DFT results

1. hexagonal La₂O₃ (space group No. 164), V_{O}-Al_{La}, charge +1, at a 6-fold site of O, C1 but nearly Cs symmetry: PBEsol at r2SCAN's lattice interatomic distance d_Al–O from the defect Al, averaged over 4 adjacent O atoms 1.815 Å